normal Si–O bond near the interface of SiO2 with the polar faces of Al0.25Ga0.75N, 1.4 Å into the amorphous SiO2 from interface 2, the N face, (000-1), of Al0.25Ga0.75N against SiO2, total charge 0, reaction: Si-O + H2 → Si-H + H-O by DFT-HSE06 (remark: one path at one site in one model; the bonds that change differ from those named; the products have a lower arrangement; not checked against measurements) -> E_FS − E(site⁰) − E(H2, gas) 1.70 eV